GW (G₀W₀@r2SCAN) predicts that rhombohedral aluminium monoxycarbide [R-3m] (+1.5% biaxial strain in the (10-10) plane) has a calculated smallest valence-to-conduction band gap at the same k-point of 1.942 eV.

DFT (PBEsol) gives tetragonal K2MoCl4Br2 [I4/mmm] (remark: without LO-TO splitting) a highest phonon wavenumber at q = 0 (without LO–TO splitting) of 327 cm⁻¹.

rVV10 gives SnMo3Se2Te6 [P3m1] (remark: without LO-TO splitting) a highest phonon wavenumber at q = 0 (without LO–TO splitting) of 285 cm⁻¹.

rVV10 predicts that rhombohedral Sc2Se2Te [R-3m] has a calculated electronic band gap of 0.98 eV.